With r2SCAN+rVV10, we obtain for V₂MoO₈ in Cmm2, no. 35 a CB to CB+1 separation ΔE at the CBM k-point of 1.47 eV, a minimum energy spacing between the highest and second-highest valence bands near the band edge of 0.00 eV, a lowest hole effective mass in any crystal direction of 1.01 m₀, a maximum eigenvalue of the hole effective-mass tensor of 45.9 m₀, an energy separation between the VBM and the opposite-spin valence band edge of 0.00 eV and a separation ΔE between the top valence band and the next lower band at the hole band edge of 0.04 eV.